First-principles data

Calculations on LiSr2IO6 in #12 with r2SCAN yield a formation enthalpy of -2.0 eV per atom. With r2SCAN, we obtain for Ti5Si2Te2 in Cmce a formation enthalpy of -0.8 eV per atom.